Within LAK, hexagonal RuN₃O₃I in P6₃mc (remark: doubtful) is found to have a hole mass (harmonic mean over directions) of 3.534 m_e.
Within r2SCAN meta-GGA, SrBiFeNbO6 in R3 (-1.5% biaxial strain in the (0001) plane) is found to have a largest spin moment on one atom of 3.534 μB, an energy relative to the unstrained cell of 4.955 meV/atom and a mean in-plane stress, positive in tension of -4.026 GPa.
Within PBEsol+U, Ba2UCrO6 in Fm-3m is found to have a largest spin moment on one atom of 2.682 μB.
Within r2SCAN meta-GGA, CsTlIn2Cl4 in P2/m (on the lattice of RbTlIn2Cl4) is found to have a shear modulus (Hill average) of 5.60 GPa, a Young's modulus (Hill average) of 15.63 GPa, a Poisson's ratio (Hill average) of 0.395, a longitudinal speed of sound in a polycrystal of 2.713 km/s and a transverse speed of sound in a polycrystal of 1.131 km/s.
Within r2SCAN+D3(BJ), C18H18Cl2N2O2 in P-1 (-2% biaxial strain in the (010) plane) is found to have a hole mass (harmonic mean over directions) of 3.018 m_e, an energy relative to the unstrained cell of 0.519 meV/atom and a mean in-plane stress, positive in tension of -0.446 GPa.
Within r2SCAN meta-GGA, RuCo2Ir2ZnGa2 in P4mm is found to have a density of 12.77 g/cm³, a mean distance to the nearest neighbour of 2.523 Å, a lattice constant a of 4.211 Å, a lattice constant c of 5.928 Å and a mean distance from the Ru site to its 14 nearest neighbours of 2.754 Å.
Within DFT (PBEsol), tetragonal ScSiGeTaO₈ in I4̄m2 ((001) in-plane biaxial strain of +2.4%, no out-of-plane cell relaxation) is found to have a hole mass (harmonic mean over directions) of 2.590 m_e, an energy relative to the unstrained cell of 16.05 meV/atom and a mean in-plane stress, positive in tension of 9.708 GPa.
Within HSE06 hybrid DFT, monoclinic K₂Al₂Se₃S in Pm (at the lattice parameters of Rb₂Al₂Se₃S) is found to have a calculated smallest direct gap of 3.788 eV and a median energy of the optical transitions of 7.322 eV.
PS3F in Pc was studied in r2SCAN+D3(BJ), where its electron effective mass equals 1.59 electron masses.
orthorhombic Cu₂BiSbS₂F₄ in Amm2 was studied in r2SCAN meta-GGA, where its calculated band gap equals 2.0 eV.
tetragonal LuCu₄ intermetallic in I4/m (at the lattice parameters of LuAg₄) was studied in r2SCAN+rVV10, where its density of states within about 0.2 eV of the Fermi level equals 0.327 states/eV per atom.
Within rVV10, monoclinic C₃₄H₁₆ in P2₁/c (-2.25% biaxial strain parallel to (001)) is found to have an electron effective mass of 1.15 electron masses.